DFT results

Task: estimate the r2SCAN meta-GGA result for neutral antimony on the arsenic site (site 2 of 4) in monoclinic ordered InAs0.75Sb0.25 (Cm, monoclinic) (32-atom supercell, referenced to the pure elements).
Answer: defect formation energy 0.43 eV

Q: What does r2SCAN meta-GGA give for gold incorporated on the magnesium sublattice in cubic magnesium copper oxide (Mg3CuO4) (Pm-3m, cubic) (1 in every 12 substituted)?
A: The lattice constant a is 4.244 Å, the mean distance from the doped site to its 6 nearest neighbours is 2.255 Å and the change in volume per atom is 3.684 %.